Computed values

Crystal & Symmetry & System & Functional & Result \\
\hline
Ti$_3$GaN$_2$ & P6$_3$/mmc, hexagonal & (10$\bar{1}$0)-oriented surface, slab: large & BEEF-vdW, on RPBE's structures & ΔE$_{ads}$ of H* (DFT, BEEF-vdW) -0.40 eV \\
Li3Ni4CrO8 & C2/m & (11-1) surface & BEEF-vdW, on RPBE's structures & ΔE$_{ads}$ of H* (DFT, BEEF-vdW) -0.69 eV; ΔE$_{ads}$ of O* (DFT, BEEF-vdW) 0.53 eV; BEEF-vdW adsorption energy difference (H minus O) -1.22 eV \\
BiRhSb & P2$_1$/c, monoclinic & (100)-oriented surface & BEEF-vdW, on RPBE's structures & ΔE$_{ads}$ of H* (DFT, BEEF-vdW) 0.03 eV; BEEF-vdW-computed energy of adsorption for OOH 3.48 eV; BEEF-vdW adsorption energy difference E$_{ads}$(H) − E$_{ads}$(OOH) -3.45 eV \\
VTi$_4$Si$_3$ & P$\bar{3}$1m, trigonal & (0001)-oriented surface, slab: large & BEEF-vdW, on RPBE's structures & ΔE$_{ads}$ of H* (DFT, BEEF-vdW) -1.29 eV; ΔE$_{ads}$ of S* (DFT, BEEF-vdW) -3.22 eV; BEEF-vdW adsorption energy difference (H minus S) 1.93 eV \\
keithconnite (Pd$_{20}$Te$_7$) & - & (01$\bar{1}$2)-oriented surface & BEEF-vdW, on RPBE's structures & ΔE$_{ads}$ of H* (DFT, BEEF-vdW) -0.32 eV; ΔE$_{ads}$ of S* (DFT, BEEF-vdW) -1.27 eV; BEEF-vdW adsorption energy difference (H minus S) 0.96 eV \\
Ga$_3$Ta$_5$B & P6$_3$/mcm, hexagonal & (10$\bar{1}$0)-oriented surface & BEEF-vdW, on RPBE's structures & ΔE$_{ads}$ of H* (DFT, BEEF-vdW) -0.76 eV \\
NiLa$_2$P & P2$_1$/m, monoclinic & (100)-oriented surface, slab: large & BEEF-vdW, on RPBE's structures & ΔE$_{ads}$ of H* (DFT, BEEF-vdW) -0.88 eV; ΔE$_{ads}$ of S* (DFT, BEEF-vdW) -3.88 eV; BEEF-vdW adsorption energy difference (H minus S) 3.00 eV \\
NbSiAs & P4/nmm, tetragonal & (001)-oriented surface & BEEF-vdW, on RPBE's structures & ΔE$_{ads}$ of H* (DFT, BEEF-vdW) 0.13 eV \\
Ga$_5$Ru$_6$Re & Cmmm, orthorhombic & (010)-oriented surface & BEEF-vdW, on RPBE's structures & ΔE$_{ads}$ of H* (DFT, BEEF-vdW) -0.17 eV; ΔE$_{ads}$ of S* (DFT, BEEF-vdW) -1.33 eV; BEEF-vdW adsorption energy difference (H minus S) 1.15 eV \\
PdMgCa & Pnma, orthorhombic & (101)-oriented surface & BEEF-vdW, on RPBE's structures & ΔE$_{ads}$ of H* (DFT, BEEF-vdW) -0.46 eV; BEEF-vdW-computed energy of adsorption for CO -0.81 eV; BEEF-vdW adsorption energy difference E$_{ads}$(H) − E$_{ads}$(CO) 0.35 eV \\
V$_2$TiC$_3$ & C2/m, monoclinic & (131)-oriented surface, slab: large & BEEF-vdW, on RPBE's structures & ΔE$_{ads}$ of H* (DFT, BEEF-vdW) -0.03 eV \\
AuMg$_2$ & Pnma, orthorhombic & (210)-oriented surface & BEEF-vdW, on RPBE's structures & ΔE$_{ads}$ of H* (DFT, BEEF-vdW) -0.16 eV; BEEF-vdW-computed energy of adsorption for CO -0.33 eV; BEEF-vdW adsorption energy difference E$_{ads}$(H) − E$_{ads}$(CO) 0.17 eV \\
Ga$_3$Co$_4$Ge & P4/mmm, tetragonal & (110)-oriented surface & BEEF-vdW, on RPBE's structures & ΔE$_{ads}$ of H* (DFT, BEEF-vdW) -0.15 eV; BEEF-vdW-computed energy of adsorption for CO -1.69 eV; BEEF-vdW adsorption energy difference E$_{ads}$(H) − E$_{ads}$(CO) 1.54 eV \\
Pd$_3$Li & Pm$\bar{3}$m, cubic & (111)-oriented surface & BEEF-vdW, on RPBE's structures & ΔE$_{ads}$ of H* (DFT, BEEF-vdW) -0.33 eV; ΔE$_{ads}$ of S* (DFT, BEEF-vdW) -1.60 eV; BEEF-vdW adsorption energy difference (H minus S) 1.27 eV \\
C54 TiSi$_2$ & - & (111)-oriented surface, slab: large & BEEF-vdW, on RPBE's structures & ΔE$_{ads}$ of H* (DFT, BEEF-vdW) -0.14 eV; BEEF-vdW-computed energy of adsorption for OH -0.66 eV; BEEF-vdW adsorption energy difference E$_{ads}$(H) − E$_{ads}$(OH) 0.52 eV \\
Zr5Te4 & I4/m & (110) surface, slab: large & BEEF-vdW, on RPBE's structures & ΔE$_{ads}$ of H* (DFT, BEEF-vdW) -0.52 eV; ΔE$_{ads}$ of N* (DFT, BEEF-vdW) -2.41 eV; BEEF-vdW adsorption energy difference (H minus N) 1.89 eV \\
PdLi$_2$ & P6/mmm, hexagonal & (10$\bar{1}$0)-oriented surface & BEEF-vdW, on RPBE's structures & ΔE$_{ads}$ of H* (DFT, BEEF-vdW) -0.14 eV \\
orthorhombic Cu$_2$GeSe$_3$ & - & (010)-oriented surface & BEEF-vdW, on RPBE's structures & ΔE$_{ads}$ of H* (DFT, BEEF-vdW) 0.43 eV \\
Ni15O16 & R-3m & (10-14) surface & BEEF-vdW, on RPBE's structures & ΔE$_{ads}$ of H* (DFT, BEEF-vdW) -0.71 eV; ΔE$_{ads}$ of O* (DFT, BEEF-vdW) 1.25 eV; BEEF-vdW adsorption energy difference (H minus O) -1.95 eV \\
Fe5Ni7 & C2/m & (312) surface & BEEF-vdW, on RPBE's structures & ΔE$_{ads}$ of H* (DFT, BEEF-vdW) -0.22 eV \\
alpha-Hf & - & (0001)-oriented surface, slab: large & BEEF-vdW, on RPBE's structures & ΔE$_{ads}$ of H* (DFT, BEEF-vdW) -0.99 eV; BEEF-vdW-computed energy of adsorption for OH -2.54 eV; BEEF-vdW adsorption energy difference E$_{ads}$(H) − E$_{ads}$(OH) 1.55 eV \\
filled skutterudite Fe$_4$NdP$_{12}$ & - & (100)-oriented surface & BEEF-vdW, on RPBE's structures & ΔE$_{ads}$ of H* (DFT, BEEF-vdW) -0.49 eV; BEEF-vdW-computed energy of adsorption for CO -1.64 eV; BEEF-vdW adsorption energy difference E$_{ads}$(H) − E$_{ads}$(CO) 1.16 eV \\
Ir$_3$Ru$_5$ & Pmm2, orthorhombic & (001)-oriented surface & BEEF-vdW, on RPBE's structures & ΔE$_{ads}$ of H* (DFT, BEEF-vdW) -0.36 eV; ΔE$_{ads}$ of S* (DFT, BEEF-vdW) -2.24 eV; BEEF-vdW adsorption energy difference (H minus S) 1.88 eV \\
PtScGe & Pnma, orthorhombic & (101)-oriented surface & BEEF-vdW, on RPBE's structures & ΔE$_{ads}$ of H* (DFT, BEEF-vdW) -0.17 eV; ΔE$_{ads}$ of S* (DFT, BEEF-vdW) -1.92 eV; BEEF-vdW adsorption energy difference (H minus S) 1.75 eV \\